Simulation summary

PBEsol predicts that C substituting for O (C_O) in alpha-Al2O3 (charge -2) has a C–Al interatomic distance (2 closest Al neighbours) of 1.83 angstrom, a k_stretch(C–Al) for the 2 nearest Al atoms of 17.7 eV/Å², a distance from C to each of its 3rd to 4th closest Al neighbors of 1.89 angstrom and a C–Al bond-stretching force constant k (3rd–4th closest Al atoms) of 12.2 eV/Å². PBEsol gives C substituting for N (C_N) in AlN (charge -1) a C–Al interatomic distance (3 closest Al neighbours) of 1.89 angstrom, a k_stretch(C–Al) for the 3 nearest Al atoms of 13.4 eV/Å², a C–Al distance (4th nearest Al atom) of 1.91 angstrom and a C–Al stretching force constant for the 4th nearest Al atom of 11.4 eV/Å². HSE06 gives C substituting for Sb (C_Sb) in AlSb (charge -1) a C–Al interatomic distance (4 closest Al neighbours) of 2.06 angstrom and a k_stretch(C–Al) for the 4 nearest Al atoms of 5.5 eV/Å².